{"compound": "TaNb4Mo5", "space_group": "P4/mmm", "system": "neutral Nb-on-Ta antisite, 40-atom cell", "method": "r2SCAN meta-GGA", "density of states within about 0.4 eV of the Fermi energy [states/eV per atom]": 0.702}
{"compound": "Pt2AuZn7", "space_group": "P3m1", "system": "Ni substituting for Pt (8-fold site), 1 in 6", "method": "HISS", "density of states within about 0.4 eV of the Fermi energy [states/eV per atom]": 0.254}
{"compound": "Ca2RhPdSn4", "space_group": "No. 38", "method": "BEEF-vdW", "density of states within about 0.4 eV of the Fermi energy [states/eV per atom]": 0.383}
{"compound": "TiTa5Al2C4", "space_group": "No. 156", "system": "Ga replacing Al (next to 6 Al and 6 Ta), 1 in every 8 substituted", "method": "DFT (PBEsol)", "density of states within about 0.4 eV of the Fermi energy [states/eV per atom]": 0.289}